compound  symmetry  case  functional  remark  result
gaseous SbEtCl2  -  -  PBE0-D3(BJ)  -  electric dipole moment 3.08 D; E$_{HOMO}$ -7.47 eV; calculated ΔE$_{HOMO}$-LUMO 5.90 eV; ZPVE 177.2 kJ mol⁻¹; entropy at 298 K and standard pressure 378 J/(mol K); wavenumber of the strongest IR-active mode in the harmonic approximation 350 cm^-1
hydroxylated (-111) surface of monoclinic ZrO$_2$, with 4.5 bridging OH groups per nm²  -  reaction O-[C3H9Si]* + Ru(EtCp)2 → O-Ru(EtCp)* + [C3H9Si]EtCp (Ru(EtCp)2 = bis(ethylcyclopentadienyl)ruthenium) at a full inhibitor layer of (dimethylamino)trimethylsilane (bound by SiMe3(NMe2) + H* → SiC3H9* + C2H7N; 3.0 per nm²), in-plane cell area 1.33 nm², pressure of the gas 10 Pa  transition-state theory on HSE06-D3(BJ)//r2SCAN+rVV10  not checked against measurements; from a constrained structure, not a true saddle; with estimated vibrations  log10 of the forward rate constant from the adsorbed state (s⁻¹) at 250 °C -50.1
near-interfacial V_O in an amorphous Al$_2$O$_3$/SiO$_2$ bilayer, both layers amorphous  -  in the amorphous Al$_2$O$_3$, 0.6 Å away from interface 1  r²SCAN  one site in one model; a lower structure may be missing; the same calculation in HSE06 missed its lab check  ε(+2/0) − E$_{VBM}$, a-Al$_2$O$_3$ 1.78 eV
[Te(OH)$_3$(H$_2$O)$_2$]⁺(aq)  -  distorted square-pyramidal environment, total spin 0  ωB97M-V/SMD//B3LYP-D4 with no outer waters  -  IAO net charge q(Te) 2.15 e; average OH ligand charge (IAO) -0.45 e; mean IAO partial charge on the H₂O ligands 0.10 e; maximum hydrogen IAO charge 0.429 e
amorphous ternary oxide containing indium and zinc in a mole ratio of 2 to 1  -  Zn atom (bonded to 5 O; 3.29 Å from the defect) at an O vacancy holding one H (charge +1; as H on metal; the missing O was bonded to 2 In and 2 Zn; nearest metals In at 2.1 Å, Zn at 2.2 Å, Zn at 2.6 Å, In at 2.6 Å and Zn at 3.3 Å)  LAK on r2SCAN geometries  such values missed their lab check; a learned potential made the glass  ⁶⁷Zn NMR quadrupolar coupling parameter C_Q 19.0 MHz
cubic Ir  Fm-3m  self-supporting film (orientation (100), thickness 0.77 nm), number of atomic layers N = 4  r²SCAN  this method missed its lab check on elements' work functions  work function 5.68 eV
gaseous GeH⁻  -  anion of: germylidyne radical  ωB97M-V//ωB97X-D3(BJ)  -  2S+1 (ground state) 3
PF3 adsorbed on Co/Si-terminated CoSi2(110)  -  -  RPBE//rev-vdW-DF2  the same calculation in rev-vdW-DF2 missed its lab check  E$_{ads}$ (negative if bound) -0.94 eV; ΔE$_f$ (vs. HF(g), PH$_3$(g), H$_2$(g)) -1.95 eV
polar dissociation of an isolated PdOBr molecule to PdO⁺ and Br⁻ by electron impact  -  -  B2GP-PLYP-D3(BJ)//ωB97X-D3(BJ)  not checked against measurements  thermochemical onset at 0 K 8.35 eV
Cu$_2$O(100) with 5.6 bridging OH per 100 Å² (model for the native oxide on copper)  -  bis(dimethylamino)dimethylsilane adsorbed, lateral cell area: 1.43 nm²  r2SCAN+rVV10  not checked against measurements  molecular adsorption energy, E(surface + molecule) − E(surface) − E(molecule) -1.06 eV
amorphous indium gallium zinc oxide with an atomic ratio of In:Ga:Zn = 1:3:2  -  Ga atom (neighbours O at 1.86, 1.93, 1.96 and 2.06 Å; H at 1.76 and 2.15 Å; nearest metal Zn at 2.86 Å; 1.76 Å from the defect) at an O vacancy holding two H (charge 0; as two H on metals; the missing O was bonded to 2 In and 1 Ga; nearest metals In at 1.8 Å, Ga at 1.8 Å, In at 2.3 Å, Ga at 3.1 Å and Ga at 3.2 Å)  r²SCAN  not checked against measurements; a learned potential made the glass; with the core hole its sign may differ  Ga 1s XPS binding energy shift (initial-state approximation) referenced to the mean of all Ga sites in the defect-free film 0.68 eV; initial-state ΔBE(Ga 1s) vs. the same atom without the defect 0.47 eV
reaction of the H$_2$PO$_4$⁻ anion with Si(OH)$_2$F–OSi(OH)$_3$ (model compound for SiO$_2$) that cleaves the Si–O linkage in water  -  3 additional explicit water molecules, 1 M etchant, associative mechanism  ωB97M-V/C-PCM//B3LYP-D4  this method missed its lab check  relative Gibbs energy of the pre-reactive complex (25 °C, separated reactants as zero) -28.5 kJ mol⁻¹; activation free energy from the separated reactants to the first transition state (Si–O bond formation) at 25 °C 1.4 kJ mol⁻¹; ΔG(separated reactants → intermediate adduct) at 25 °C -7.0 kJ mol⁻¹; free-energy change from the separated reactants to the second transition state (Si–O bond scission accompanied by hydrogen transfer) at 25 °C 28.0 kJ mol⁻¹; Gibbs free energy change from the separated reactants to the product complex at 25 °C -4.4 kJ mol⁻¹
nonpolar o-phase (Pbcn) HfO$_2$ (011) film with 12 layers of metal ions and vacuum on both sides  -  4.9 x 5.7 x 5.2 Å reference cell for hkl, uncovered surfaces  r2SCAN+rVV10  not checked against measurements  layer-resolved ECoN averaged over both slab faces, cation layer 1 from the surface 4.5; layer-resolved ECoN averaged over both slab faces, cation layer 2 from the surface 5.6; layer-resolved ECoN averaged over both slab faces, cation layer 3 from the surface 5.9; layer-resolved ECoN averaged over both slab faces, cation layer 4 from the surface 5.8; layer-resolved ECoN averaged over both slab faces, cation layer 5 from the surface 5.9; layer-resolved ECoN averaged over both slab faces, cation layer 6 from the surface 5.9
2H-WS$_2$  -  C on the S site (C$_{S}$)  r2SCAN+rVV10  -  QTAIM charge of the C atom with the defect in the 0 charge state -1.06 e; QTAIM charge of the C atom with the defect in the -1 charge state -1.10 e
PF$_3$⁻ + Pd DEA channel of gaseous Pd(PF$_3$)  -  -  ωB97M-V//ωB97X-D3(BJ)  not checked against measurements; unsure, as CCSD(T) disagrees  thermochemical onset at 0 K 2.06 eV
the aqueous cleavage of the Si-O bond of Si(OH)3-OSi(OH)3 (a cluster model of SiO2) by HF  -  3 further explicit waters, etchant at 1 mol/L, associative path  PBE0-D3(BJ)/SMD//B3LYP-D4  this method missed its lab check  Gibbs free energy change from the separated reactants to the product complex at 25 °C -3.6 kJ mol⁻¹